Simulation summary

* InNa₃Cl₆ (101̄0) (P3̄1c), half a plane of Na termination above 2 Cl, from the bulk band edges: r2SCAN+rVV10 ionization potential 7.41 eV
* Ge₃N₄ (310) (I4̄3d), Ge termination above 2 Ge, from the bulk band edges: HSE06 ionization potential 6.18 eV
* In₂CuAgS₄ (110) (I4̄), S termination above AgIn, from the bulk band edges: HSE06 ionization potential 6.04 eV
* huntite (CaMg₃C₄O₁₂), (112̄3) surface plane, O termination above 2 O, O and Ca, from the bulk band edges: HSE06 ionization potential 7.90 eV